First-principles data

At the DFT-r2SCAN level, interstitial H near the SiO2/GaN(1-100) interface (2.1 Å inside a-SiO2 from interface 1, coordinated by 1 O (q = +1) or 1 Ga (q = -1)) (remark: one site in one model; shallow levels aren't counted) shows a lowest-energy charge state over the entire GaN bandgap of 1 e.

At the DFT-HSE06 level, a CH3-treated Si dangling bond (N3 back-bonded) near the Si3N4/GaN interface on the polar faces (GaN(000-1)/a-Si3N4, N face, interface 2, distance 1.0 Å into a-Si3N4) (remark: one site in one model; shallow levels aren't counted; a lower structure may be missing) shows a lowest-energy charge state over the entire GaN bandgap of 0.00 e.